Formula, System, Functional, Remark, Result
"3-atom Ag cluster on CH3-terminated Si(111), with one CH3 per top-layer Si atom", "lowest-lying isomer found, unreacted with the support", r²SCAN+rVV10, this method missed its lab check, binding energy per atom against isolated adatoms (positive if bound) 0.93 eV; energy per atom relative to the bulk metal 1.99 eV; binding energy per atom against free atoms (positive if bound) 1.18 eV
"a 4-atom Mn cluster on bare TiN(111), ending in Ti", "lowest form found, unreacted with the surface", RPBE, the same calculation in r2SCAN+rVV10 missed its lab check; the program warned about an electronic state; the slab's magnetism may be an artefact, binding energy per atom against isolated adatoms (positive if bound) 0.24 eV; energy to detach one atom as an isolated adatom 0.23 eV
Co_6 on the (101) surface of α-cristobalite SiO2 bearing 4.9 F atoms per nm², "lowest-lying isomer found, unreacted with the support", HSE06+D3(BJ)//r²SCAN+rVV10, the same calculation in r2SCAN+rVV10 missed its lab check; the program warned about an electronic state, binding energy per atom against isolated adatoms (positive if bound) 1.64 eV; binding energy per atom against free atoms (positive if bound) 1.72 eV